BEEF-vdW predicts that RuAu3 in P-6m2, #187 has a net moment of 0.34 μB/atom.

rev-vdW-DF2 gives Co3Zn in P4/mmm a net moment of 1.07 μB/atom.

HSE06 hybrid DFT gives Sm2O2S in P-3m1 a net moment of 2.00 μB/atom.

GGA-PBEsol predicts that Li2CrOBr5 in Cm, #8 has a net moment of 0.11 μB/atom.